DFT results

r2SCAN gives vacancy-ordered double perovskite Rb2SnBr6 (Fm-3m) an E$_f$ of -1.40 eV per atom. r2SCAN gives interstitial Se in Sc$_4$HfN$_5$ (Immm) (remark: with one N atom pushed out of its site) a ΔV on adding one Se atom of 27.4 Å3. r2SCAN gives V$_{64}$MoSi$_{31}$C$_{32}$ (P$\bar{6}$m2) a calculated density of 5.34 g/cm³, a signed distance to the hull of all other phases (positive above) of 54 meV/atom, an E$_{coh}$ per atom of 5.99 eV per atom and a density of states at the Fermi level of 0.52 per eV per atom. r2SCANh predicts that In31AsO48 (R3) has a computed band-gap energy (incl. SOC) of 1.40 eV, a calculated density of 7.23 g/cm³ and a signed distance to the hull of all other phases (positive above) of 41 meV/atom. vdW-DF-cx predicts that Zr2PSe2 (R-3m) has a net spin moment of 0.00 μB/atom. RPBE predicts that a (001) slab of tetragonal diiron boride (I4/mcm) has a surface formation energy of 2.54 J m-2. In the lab, InP (F-43m) shows a work function of 4.65 eV ((100) face, cleaned and annealed surface, UV photoemission). r2SCAN predicts that the (100) surface of rock-salt InP (Fm-3m) has an electron work function of 4.71 eV. r2SCAN+rVV10 predicts that a (11$\bar{2}$3) slab of Pd$_3$Se$_2$ (R32) has a surface formation energy of 0.87 J m-2. r2SCAN+rVV10 predicts that PtCr$_2$O$_8$ (P$\bar{3}$) has an interlayer slip barrier per unit area of 7.75 meV/Å². r2SCAN predicts that a neutral Ga vacancy in TiVGaC (P-3m1) (Ga-rich) has an E$_{form}$ of 2.73 eV. r2SCAN predicts that UMg$_2$Rh$_5$ (I4/mmm) has an E$_f$ of -0.61 eV per atom. r2SCAN gives black dioptase (copper metasilicate) (R$\bar{3}$) a modulus of rigidity of 35 GPa and an E of 93 GPa. r2SCAN gives CsPd$_2$F$_5$ (Imma) a calculated density of 5.32 g/cm³, a signed distance to the hull of all other phases (positive above) of -9 meV/atom and an E$_{coh}$ per atom of 3.54 eV per atom. r2SCAN gives Y$_9$In$_3$O$_2$ (P$\bar{3}$m1) a bulk modulus K of 72 GPa. r2SCANh predicts that Ti$_{12}$Sn$_3$GeO$_{32}$ (C2) has a computed electronic band gap of 3.69 eV. r2SCAN+rVV10 gives the (001) surface plane of HoMoO4Br (C2/m, No. 12) (remark: 4f levels left out) an electron affinity at the semilocal level of 5.35 eV and a semilocal IP of 7.16 eV.